Simulation summary

When an In atom (neighbours O at 2.06, 2.07, 2.12, 2.20 and 2.21 Å; nearest metal Ga at 2.92 Å; 2.49 Å from the defect) at an O vacancy holding two H (charge +1; as two H on metals; the missing O was bonded to 2 In and 1 Ga; nearest metals Ga at 1.7 Å, In at 2.0 Å, In at 2.4 Å, Ga at 3.3 Å and Zn at 3.9 Å) in low-density non-crystalline InGaZnO4 (mass density 4.75 g/cm³) is calculated with HSE06 on r²SCAN geometries (remark: a learned potential made the glass; the structure isn't a minimum in HSE06; this method's Ga and In couplings were 30 to 70% too small in two measured radicals; the isotropic part lacks core polarization; this form is never the stable one in HSE06), the isotropic hyperfine constant A_iso of ¹¹⁵In is -120 MHz, the ¹¹⁵In hyperfine coupling tensor principal component (smallest in magnitude) is -112 MHz, the principal ¹¹⁵In hyperfine coupling constant of intermediate magnitude is -123 MHz and the largest-magnitude eigenvalue of the In-115 hyperfine matrix is -125 MHz.